First-principles data

HfZrO4 (Pc), Mg on Hf's site next to a vacancy of O, polar orthorhombic phase, Hf and Zr in alternate (001) planes, charge +1, spin 1/2, on the O site with 2 Hf and 1 Zr at a mean 2.11 Å, about C1 symmetry, nucleus: Mg with 6 O at 2.06 to 2.31 Å, part of the defect, 2.21 Å from the atom with the most spin by HSE06 (remark: this charge is never the stable one) => magnesium-25 quadrupole coupling constant eQV_zz/h -9.44 MHz, electric field gradient asymmetry parameter 0.53, local spin population from Voronoi analysis -0.003 electrons, s-projected spin magnetization within the atom's PAW sphere -0.001 electrons, spin-up minus spin-down p occupation in the atom's PAW sphere -0.001 electrons
amorphous Ga-Zn oxide (Ga:Zn = 1:2), Ga atom (bonded to 4 O; 2.30 Å from the defect) at interstitial H (charge -1; as a hydroxyl; nearest metals Ga at 2.3 Å, Zn at 2.4 Å, Ga at 2.6 Å, Ga at 2.7 Å and Zn at 2.8 Å) by r²SCAN (remark: such values missed their lab check; a learned potential made the glass; it may ionize in a larger cell; metals trap two of the electrons, and in HSE06 such forms are almost never as stable as charge +1) => nuclear quadrupole coupling constant C_Q of ⁷¹Ga 10.2 MHz, quadrupolar asymmetry parameter ηQ 0.82